First-principles data

crystal, symmetry, system, functional, remark, result
Pb2ZrTiO6, "R3m, no. 160", Pd incorporated on the Ti sublattice, HSE06, this charge state isn't settled, "nearest-neighbour Pd–O distance, charge state +2 1.96 angstrom; displacement of Pd from the lattice site in charge state +2 0.18 angstrom"
cubic La2O3, "Ia-3, no. 206", "Pd incorporated on the La sublattice, 8a site, CN = 6 (O), d_avg = 2.45 Å", HSE06, this charge state isn't settled, "nearest-neighbour Pd–O distance, charge state -1 2.16 angstrom; displacement of Pd from the lattice site in charge state -1 0.00 angstrom; nearest-neighbour Pd–O distance, charge state -2 2.09 angstrom; displacement of Pd from the lattice site in charge state -2 1.27 angstrom; nearest-neighbour Pd–O distance, charge state -3 2.09 angstrom; displacement of Pd from the lattice site in charge state -3 1.49 angstrom"